Computed values

r2SCAN and r2SCAN+rVV10 gives Al2SbP in P-4m2 (remark: signs depend on the cell's orientation) an electronic part of the linear electro-optic coefficient r13 of -1.54 pm/V and an electronic part of the linear electro-optic coefficient r51 of -1.50 pm/V.
r2SCAN gives Al3YN4 in Cm, monoclinic (remark: signs depend on the cell's orientation) an electronic part of the linear electro-optic coefficient r23 of -1.73 pm/V, an electronic part of the linear electro-optic coefficient r42 of -1.71 pm/V, an electronic part of the linear electro-optic coefficient r53 of -0.56 pm/V, an electronic part of the linear electro-optic coefficient r33 of 0.00 pm/V, an electronic part of the linear electro-optic coefficient r31 of -0.55 pm/V and an electronic part of the linear electro-optic coefficient r11 of -0.03 pm/V.
r2SCAN predicts that Mg2InPN4 in Pmn21 (remark: signs depend on the cell's orientation) has an electronic part of the linear electro-optic coefficient r33 of 0.51 pm/V, an electronic part of the linear electro-optic coefficient r23 of -0.16 pm/V, an electronic part of the linear electro-optic coefficient r42 of -0.15 pm/V, an electronic part of the linear electro-optic coefficient r51 of -0.55 pm/V and an electronic part of the linear electro-optic coefficient r13 of -0.51 pm/V.
r2SCAN predicts that Al14Ca11O32 in C2, monoclinic (remark: signs depend on the cell's orientation) has an electronic part of the linear electro-optic coefficient r12 of 0.15 pm/V, an electronic part of the linear electro-optic coefficient r61 of 0.15 pm/V, an electronic part of the linear electro-optic coefficient r22 of -0.23 pm/V, an electronic part of the linear electro-optic coefficient r63 of 0.07 pm/V, an electronic part of the linear electro-optic coefficient r52 of 0.07 pm/V and an electronic part of the linear electro-optic coefficient r41 of 0.07 pm/V.
r2SCAN predicts that ZnBe2Se3 in Cc (remark: signs depend on the cell's orientation) has an electronic part of the linear electro-optic coefficient r33 of -1.08 pm/V, an electronic part of the linear electro-optic coefficient r21 of -0.77 pm/V, an electronic part of the linear electro-optic coefficient r62 of -0.77 pm/V, an electronic part of the linear electro-optic coefficient r11 of 0.80 pm/V, an electronic part of the linear electro-optic coefficient r51 of 0.55 pm/V and an electronic part of the linear electro-optic coefficient r23 of 0.54 pm/V.
r2SCAN gives ZB gallium arsenide (remark: signs depend on the cell's orientation) an electronic part of the linear electro-optic coefficient r41 of -3.32 pm/V.
r2SCAN predicts that Ga2Cu2TeS3 in C2, monoclinic (remark: signs depend on the cell's orientation) has an electronic part of the linear electro-optic coefficient r43 of 2.09 pm/V, an electronic part of the linear electro-optic coefficient r32 of 2.08 pm/V, an electronic part of the linear electro-optic coefficient r63 of 1.54 pm/V, an electronic part of the linear electro-optic coefficient r52 of 1.55 pm/V, an electronic part of the linear electro-optic coefficient r41 of 1.58 pm/V and an electronic part of the linear electro-optic coefficient r22 of 1.75 pm/V.
r2SCAN gives Rh2ZrHfSb2 in R3m, rhombohedral (remark: signs depend on the cell's orientation) an electronic part of the linear electro-optic coefficient r33 of 1.13 pm/V, an electronic part of the linear electro-optic coefficient r22 of -0.78 pm/V, an electronic part of the linear electro-optic coefficient r13 of -0.55 pm/V and an electronic part of the linear electro-optic coefficient r51 of -0.55 pm/V.
r2SCAN gives SrSi6N8 in Imm2, orthorhombic (remark: signs depend on the cell's orientation) an electronic part of the linear electro-optic coefficient r23 of -0.24 pm/V, an electronic part of the linear electro-optic coefficient r13 of -0.11 pm/V, an electronic part of the linear electro-optic coefficient r33 of 0.87 pm/V, an electronic part of the linear electro-optic coefficient r42 of -0.23 pm/V and an electronic part of the linear electro-optic coefficient r51 of -0.11 pm/V.
r2SCAN predicts that AgHgPS4 in Pc (remark: signs depend on the cell's orientation) has an electronic part of the linear electro-optic coefficient r11 of -3.65 pm/V, an electronic part of the linear electro-optic coefficient r23 of -3.50 pm/V, an electronic part of the linear electro-optic coefficient r31 of 1.89 pm/V, an electronic part of the linear electro-optic coefficient r42 of -3.32 pm/V, an electronic part of the linear electro-optic coefficient r13 of 2.54 pm/V and an electronic part of the linear electro-optic coefficient r53 of 1.86 pm/V.
r2SCAN predicts that Ca8N4S in F-43m, cubic (remark: signs depend on the cell's orientation) has an electronic part of the linear electro-optic coefficient r41 of 1.66 pm/V.
r2SCAN and r2SCAN+rVV10 gives defect chalcopyrite mercury indium selenide (remark: signs depend on the cell's orientation) an electronic part of the linear electro-optic coefficient r41 of -4.31 pm/V, an electronic part of the linear electro-optic coefficient r63 of -4.20 pm/V, an electronic part of the linear electro-optic coefficient r51 of 0.59 pm/V and an electronic part of the linear electro-optic coefficient r13 of 0.58 pm/V.